Computed values

According to LDA, ZnO (wurtzite), Cd content 25% of cation sites ((0001) growth plane, 0% biaxial strain, one quasi-random Zn36Cd12O48 simulation cell, free of domain walls) (remark: the same calculation in r2SCAN+rVV10 missed its lab check; the gap is narrow, which makes responses unsure) has an effective piezoelectric coefficient d33,f of a clamped film along the film normal of 7.19 pm/V.
According to PBEsol, ZrO2 (polar orthorhombic Pca2₁) doped with Al on 12.5% of the cation sublattice and charge-balanced by vacancies on 3.12% of O sites (biaxially strained (+2%) (001) film, one Zr28Al4O62 special quasi-random supercell, monodomain state, direction 1 the long axis and direction 3 the polar axis, with P measured from fluorite) (remark: not checked against measurements; the polar phase is strongly distorted; a more distorted form of the stress-free polar phase is lower) has an effective piezoelectric coefficient d33,f of a clamped film along the film normal of -9.78 pm/V.
At the LDA level, HfO2 (polar orthorhombic Pca2₁) doped with La on 12.5% of the cation sublattice and charge-balanced by vacancies on 3.12% of O sites (biaxially strained (+2%) (001) film, one Hf28La4O62 special quasi-random supercell, monodomain state, direction 1 the long axis and direction 3 the polar axis, with P measured from fluorite) (remark: not checked against measurements; the polar phase is strongly distorted) shows an effective piezoelectric coefficient d33,f of a clamped film along the film normal of -3.92 pm/V.
At the r2SCAN level, Hf0.5Zr0.5O2 in the polar orthorhombic (Pca2₁) phase with anion-site N (3.12%) and compensating vacancies on 1.56% of the O sites (biaxially strained (+2%) (111) film, one Hf16Zr16O61N2 special quasi-random supercell, monodomain state, direction 1 the long axis and direction 3 the polar axis, with P measured from fluorite) (remark: not checked against measurements) shows an effective piezoelectric coefficient d33,f of a clamped film along the film normal of -0.78 pm/V.
At the LDA level, polar orthorhombic (Pca21) HfO2 with Lu on 6.25% of the cation sites and compensating vacancies on 1.56% of the O sites ((111) film at -2% biaxial strain, one quasi-random Hf30Lu2O63 cell, single domain, axis 1 the long one and 3 along the polarization as counted from fluorite) (remark: not checked against measurements) shows an effective piezoelectric coefficient d33,f of a clamped film along the film normal of -2.23 pm/V.